Calculated properties

We ran HSE06 on r²SCAN+rVV10 geometries on planar-constrained hexagonal h-AlN with 16.7% of the cations replaced by Y (clamped to the wurtzite phase's (0001) plane at +2% biaxial strain, one quasi-random Al40Y8N48 cell) (remark: not checked against measurements) and found that its valence-band maximum (VBM) position vs. that of the WZ film, with energies lined up at the anions is 1.19 eV and its conduction band minimum relative to that of the wurtzite film, aligned at the anions is -0.10 eV.

When planar-constrained hexagonal h-AlN with 33.3% of the cations replaced by Lu (clamped to the wurtzite phase's (0001) plane at -2% biaxial strain, one quasi-random Al32Lu16N48 cell) is calculated with HSE06 on r²SCAN+rVV10 geometries (remark: not checked against measurements), the valence-band maximum (VBM) position vs. that of the WZ film, with energies lined up at the anions is 1.02 eV and the conduction band minimum relative to that of the wurtzite film, aligned at the anions is -0.45 eV.

We ran HSE06 on r²SCAN+rVV10 geometries on planar-constrained hexagonal h-AlN with 16.7% of the cations replaced by Sc (clamped to the wurtzite phase's (0001) plane at 0% biaxial strain, one quasi-random Al40Sc8N48 cell) (remark: not checked against measurements) and found that its valence-band maximum (VBM) position vs. that of the WZ film, with energies lined up at the anions is 1.55 eV and its conduction band minimum relative to that of the wurtzite film, aligned at the anions is -0.41 eV.

When planar-constrained hexagonal h-GaN with 16.7% of the cations replaced by Gd (clamped to the wurtzite phase's (0001) plane at -2% biaxial strain, one quasi-random Ga40Gd8N48 cell) is calculated with HSE06 on r²SCAN+rVV10 geometries (remark: not checked against measurements; 4f levels left out), the valence-band maximum (VBM) position vs. that of the WZ film, with energies lined up at the anions is 0.15 eV and the conduction band minimum relative to that of the wurtzite film, aligned at the anions is -0.39 eV.

When Ca/Si co-substituted AlN in the layered hexagonal phase, kept flat, with cation-site fractions of 8.33% and 8.33%, respectively (clamped to the wurtzite phase's (0001) plane at -2% biaxial strain, one quasi-random Al40Ca4Si4N48 cell) is calculated with HSE06 on r²SCAN+rVV10 geometries (remark: not checked against measurements), the valence-band maximum (VBM) position vs. that of the WZ film, with energies lined up at the anions is 0.67 eV and the conduction band minimum relative to that of the wurtzite film, aligned at the anions is 0.41 eV.

When planar-constrained hexagonal h-GaN with 16.7% of the cations replaced by Sc (clamped to the wurtzite phase's (0001) plane at +3% biaxial strain, one quasi-random Ga40Sc8N48 cell) is calculated with HSE06 on r²SCAN+rVV10 geometries (remark: not checked against measurements), the valence-band maximum (VBM) position vs. that of the WZ film, with energies lined up at the anions is 0.53 eV and the conduction band minimum relative to that of the wurtzite film, aligned at the anions is 0.31 eV.

When planar-constrained hexagonal h-AlN with 16.7% of the cations replaced by In (clamped to the wurtzite phase's (0001) plane at 0% biaxial strain, one quasi-random Al40In8N48 cell) is calculated with HSE06 on r²SCAN+rVV10 geometries (remark: not checked against measurements), the valence-band maximum (VBM) position vs. that of the WZ film, with energies lined up at the anions is 1.10 eV and the conduction band minimum relative to that of the wurtzite film, aligned at the anions is 0.57 eV.

When planar-constrained hexagonal h-AlN with 8.33% of the cations replaced by B (clamped to the wurtzite phase's (0001) plane at +3% biaxial strain, one quasi-random Al44B4N48 cell) is calculated with HSE06 on r²SCAN+rVV10 geometries (remark: not checked against measurements), the valence-band maximum (VBM) position vs. that of the WZ film, with energies lined up at the anions is 0.96 eV and the conduction band minimum relative to that of the wurtzite film, aligned at the anions is 0.41 eV.

We ran HSE06 on r²SCAN+rVV10 geometries on planar-constrained hexagonal h-GaN with 16.7% of the cations replaced by La (clamped to the wurtzite phase's (0001) plane at 0% biaxial strain, one quasi-random Ga40La8N48 cell) (remark: not checked against measurements) and found that its valence-band maximum (VBM) position vs. that of the WZ film, with energies lined up at the anions is 0.18 eV and its conduction band minimum relative to that of the wurtzite film, aligned at the anions is -0.17 eV.

We ran HSE06 on r²SCAN+rVV10 geometries on planar-constrained hexagonal h-ZnO with 16.7% of the cations replaced by Mg (clamped to the wurtzite phase's (0001) plane at -1% biaxial strain, one quasi-random Zn40Mg8O48 cell) (remark: not checked against measurements) and found that its valence-band maximum (VBM) position vs. that of the WZ film, with energies lined up at the anions is 0.10 eV and its conduction band minimum relative to that of the wurtzite film, aligned at the anions is 0.47 eV.

We ran HSE06 on r²SCAN+rVV10 geometries on planar-constrained hexagonal h-GaN with 16.7% of the cations replaced by B (clamped to the wurtzite phase's (0001) plane at 0% biaxial strain, one quasi-random Ga40B8N48 cell) (remark: not checked against measurements) and found that its valence-band maximum (VBM) position vs. that of the WZ film, with energies lined up at the anions is 0.00 eV and its conduction band minimum relative to that of the wurtzite film, aligned at the anions is -0.31 eV.

When layered hexagonal (held flat) AlN with Mg on 16.7% of the cation sites and Ta on 8.33% of the cation sites (clamped to the wurtzite phase's (0001) plane at -1% biaxial strain, one quasi-random Al36Mg8Ta4N48 cell) is calculated with HSE06 on r²SCAN+rVV10 geometries (remark: not checked against measurements), the valence-band maximum (VBM) position vs. that of the WZ film, with energies lined up at the anions is 0.96 eV and the conduction band minimum relative to that of the wurtzite film, aligned at the anions is -0.63 eV.

We ran HSE06 on r²SCAN+rVV10 geometries on layered hexagonal (held flat) AlN with Gd on 8.33% of the cation sites (clamped to the wurtzite phase's (0001) plane at -2% biaxial strain, one quasi-random Al44Gd4N48 cell) (remark: not checked against measurements; 4f levels left out) and found that its valence-band maximum (VBM) position vs. that of the WZ film, with energies lined up at the anions is 0.98 eV and its conduction band minimum relative to that of the wurtzite film, aligned at the anions is -0.17 eV.

When planar-constrained hexagonal h-Al0.75Sc0.25N with 16.7% of the cations replaced by Ga (clamped to the wurtzite phase's (0001) plane at -1% biaxial strain, one quasi-random Al28Sc12Ga8N48 cell) is calculated with HSE06 on r²SCAN+rVV10 geometries (remark: not checked against measurements), the valence-band maximum (VBM) position vs. that of the WZ film, with energies lined up at the anions is 1.46 eV and the conduction band minimum relative to that of the wurtzite film, aligned at the anions is -0.38 eV.